Calculated properties

r²SCAN on HSE06 geometries run on α-Al2O3 (space group R-3c), interstitial Mo, charge +1, spin 1/2, about Ci symmetry, nucleus: Mo with 6 O at 2.12 to 2.14 Å and 2 Al at 2.26 Å, part of the defect and with the most spin (remark: not checked against measurements) finished: CQ(⁹⁵Mo) = -6.51 MHz
PBEsol on HSE06 geometries run on wurtzite AlN (space group P63mc), Mo on Al's site, charge -1, spin 2, about C1 symmetry, nucleus: Mo with 4 N at 2.11 to 2.18 Å, part of the defect and with the most spin (remark: not checked against measurements) finished: CQ(⁹⁵Mo) = -10.9 MHz
r²SCAN on HSE06 geometries run on cubic diamond (carbon), Mo_C, charge 0, spin 1, about Td symmetry, nucleus: Mo with 12 C at 1.86 to 2.59 Å, part of the defect and with the most spin (remark: not checked against measurements) finished: CQ(⁹⁵Mo) = 0.00 MHz
PBEsol on HSE06 geometries run on rutile (titanium dioxide), Mo_Ti, charge -1, spin 3/2, about D2h symmetry, nucleus: Mo with 6 O at 2.05 to 2.06 Å, part of the defect and with the most spin (remark: not checked against measurements) finished: CQ(⁹⁵Mo) = -1.70 MHz